First-principles data

Q: What does DFT-r2SCAN give for triclinic Ba₄Bi₂O₉ [P1̄]?
A: The CBM effective mass is 0.92 mₑ.

Task: estimate the r2SCAN shifted to the HSE06 gap result for monoclinic La₂ZnPtO₆ [C2/m].
Answer: refractive index along the b axis at 589 nm 2.35, refractive index at 589 nm for light polarized at 55° to a 2.36 and refractive index at 589 nm at 20° to the c axis 2.42

Task: estimate the r2SCAN+U+rVV10 result for C14H18N2Ni2O14 [P-1].
Answer: effective hole mass along a direction 8° from the a axis 8.5 mₑ, hole mass 14° off the (010) normal 20 mₑ and hole mass 3° off the ab-plane normal 37 mₑ

Q: What does r2SCAN+U give for Co2O(PO4) [C2/c]?
A: The V_zz at the P nucleus is 1.30 ×10²¹ V/m² and the EFG asymmetry (P) is 0.75.

Q: What does DFT-HSE06 give for FeTaO4 [Pnc2]?
A: The highest Fe on-site moment magnitude within atom-centered spheres is 4.04 μB.
In experiments on FeTaO4 (P42/mnm), the ordered moment is 2.96 μB (for Fe, 77 K).

Task: estimate the DFT-r2SCAN result for orthorhombic Sr₂Ni₂Ir [Immm].
Answer: modulus of rigidity (G) 30.8 GPa, Young modulus 79.3 GPa, ν 0.29, calculated density 7.71 g/cm3, bulk modulus −V(∂P/∂V) 55.1 GPa and universal elastic anisotropy index 1.8

Task: estimate the DFT-r2SCAN result for Fr3ZnH5 [I4/mcm].
Answer: hole eff. mass (ab plane) 0.78 mₑ and hole effective mass along the c axis 0.58 mₑ

Task: estimate the r2SCAN+rVV10 result for trigonal SrSmInBr₆ [P3̄1c].
Answer: hole eff. mass (ab plane) 0.78 mₑ and hole effective mass along the c axis 0.80 mₑ